- Zr27O49 in P3m1, +1.6% biaxial strain in the (11-20) plane: r²SCAN strain perpendicular to the (11-20) plane -1.510 %
- δ-tungsten carbide, +1.5% equibiaxial strain in (11-20): r²SCAN strain perpendicular to the (11-20) plane -0.771 %
- Ni3CuAl2 in P3m1, -2.4% biaxial strain in the (11-20) plane: r²SCAN strain perpendicular to the (11-20) plane 2.426 %
- ordered Cd0.125Zn0.875O in P3m1, -2% equibiaxial strain in (11-20): HSE06 strain perpendicular to the (11-20) plane 2.307 %
- AlSiSb in P3m1, -3% equibiaxial strain in (11-20): r²SCAN strain perpendicular to the (11-20) plane 2.063 %
- SnNiAu in P-62m, +0.8% equibiaxial strain in (11-20): r²SCAN strain perpendicular to the (11-20) plane -1.329 %
- Al3GaN2P2 in P3m1, +1.5% equibiaxial strain in (11-20): r²SCAN strain perpendicular to the (11-20) plane -0.961 %
- palladosilicide (palladium silicide), -3% equibiaxial strain in (11-20): r²SCAN strain perpendicular to the (11-20) plane 4.889 %
- TiRbBr3 in P6_3/mmc, -2.4% equibiaxial strain in (11-20): PBEsol strain perpendicular to the (11-20) plane 2.205 %
- diniobium carbide in P-3m1, +1% equibiaxial strain in (11-20): r²SCAN strain perpendicular to the (11-20) plane -0.631 %
- copper(I) cyanide in P6mm, +1.2% equibiaxial strain in (11-20): r²SCAN strain perpendicular to the (11-20) plane -0.427 %
- CdPb3S2Se2 in R3m, -0.75% equibiaxial strain in (11-20): HSE06 strain perpendicular to the (11-20) plane 0.828 %
- NiAs-type barium oxide in P6_3/mmc, -2.4% equibiaxial strain in (11-20): HSE06 strain perpendicular to the (11-20) plane 2.270 %
- Ba3Mg3In2Ga in P-62m, +3% biaxial strain in the (11-20) plane: r²SCAN strain perpendicular to the (11-20) plane -2.769 %
- Ga2La in P6/mmm, -1.2% equibiaxial strain in (11-20): PBEsol strain perpendicular to the (11-20) plane 0.604 %
- Ti6O in P-31m, -2.4% equibiaxial strain in (11-20): r²SCAN strain perpendicular to the (11-20) plane 2.075 %